DFT results

According to r²SCAN, aluminum interstitial in amorphous Si4O5N2 (+1 charge state, average over supercells) (remark: a learned potential made the glass) has a Q_Bader(Al) at the saddle point of the migration path of 1.82 e, a transition-state total magnetic moment for migration of 0 μ_B, a distance from Al to its nearest atom at the transition state of migration of 1.91 Å and a transition-state strain energy of the glass matrix for migration of 6.40 eV. At the r²SCAN level, an O-vacancy defect near the SiO2/Si(001) interface, structure 2 (1.4 Å into the Si from interface 1, total charge 0, reaction: Si-Si + H2 → Si-H + H-Si) (remark: one path at one site in one model; may include a change elsewhere in the stack; the reactants have a lower arrangement; only H's modes are counted; not checked against measurements) shows a zero-point vibrational energy (ZPVE) correction to the forward barrier height, with H of -0.035 eV, a zero-point vibrational energy (ZPVE) correction to the forward barrier height, deuterium case of -0.025 eV, a ΔE_ZPE,rev (H) of -0.098 eV, a ZPE correction to the reverse activation energy (D) of -0.069 eV, a zero-point vibrational energy (ZPVE) correction to the energy of reaction, with H of 0.063 eV and a zero-point vibrational energy (ZPVE) correction to the energy of reaction, deuterium case of 0.045 eV. According to r²SCAN, an O vacancy with added 2 H near the interface of amorphous Al2O3 on amorphous InGa3Zn2O8 (0.4 Å into the amorphous Al2O3 from interface 2) (remark: one site in one model; a nearby site is lower; a lower state of another sort isn't counted; includes a wider rearrangement of the stack; not checked against measurements) has an Eb relative to 2 free H atoms (positive if bound), at fixed charge q = 0 of 5.18 eV. According to PBE0-D3(BJ), gaseous MoF5(OiPr) has a dipole moment μ of 5.60 D, a HOMO energy, E_HOMO of -10.07 eV, a computed HOMO–LUMO gap of 5.59 eV, a zero-point correction of 290.7 kJ mol⁻¹, a S° at T = 298 K of 467 J/(mol K) and a harmonic frequency of the strongest IR band of 711 cm⁻¹. At the r²SCAN level, an O atom (bonded to 4 Zn at 1.96 to 2.24 Å) in amorphous indium zinc oxide with an atomic In:Zn ratio of 1:2 (sample 2, generated by quenching, no defect introduced) (remark: such values missed their lab check; a learned potential made the glass) shows a nuclear quadrupole coupling constant C_Q of ¹⁷O of -2.89 MHz and an electric field gradient asymmetry parameter of 0.82. At the ωB97M-V/SMD//B3LYP-D4 level, Si–Si bond scission by OH⁻ in water for the silicon model cluster SiH(SiH3)F–SiH3 (3 additional explicit H₂O, etchant at 1 mol L⁻¹, associative reaction path) (remark: this method missed its lab check; the change with temperature is unreliable; rough, as its top isn't a saddle) shows a Gibbs free energy barrier at 80 °C (largest rise from the reactants or any preceding minimum) of 44.2 kJ mol⁻¹ and a log10(k_Eyring/s⁻¹) per bond at 80 °C with 1 mol/L etchant of 6.3. At the HSE level, an O vacancy with added S near the interface of amorphous Al2O3 on amorphous InGaZnO4 (5.1 Å into the amorphous Al2O3 from interface 1) (remark: one site in one model; shallow levels aren't counted; includes a wider rearrangement of the stack) shows a stable charge state at the VBM of amorphous InGaZnO4 of 4 e and a stable defect charge for the Fermi level at the bottom of the conduction band of amorphous InGaZnO4 of 0.00 e. According to r²SCAN, Lu-doped wurtzite AlN with Lu on 4.17% of cation sites (zero stress, one Al46Lu2N48 SQS supercell, coherent switching path through the planar layered-hexagonal structure) (remark: not checked against measurements) has an energy barrier to polarisation reversal, ΔEb of 226.4 meV per formula unit, an end-point energy difference of the switching path (final minus initial) at fixed dopant arrangement of 0.0 meV per formula unit and a c-axis spontaneous polarization, half the polarization change on switching of 131.8 μC/cm2.